Simulation summary

magnesium titanium phosphate [R-3, rhombohedral] was studied in DFT-r2SCAN, where its d_NN(P–O) equals 1.51 Å, its d_NN(Ti–O) equals 1.86 Å and its d_NN(Mg–O) equals 2.15 Å.